Simulation summary

When MoWN2 (P3m1, No. 156) ((4,4) superlattice) is calculated with PET-OMat-S (machine-learned potential), the atomic volume is 10.2 Å³ per atom.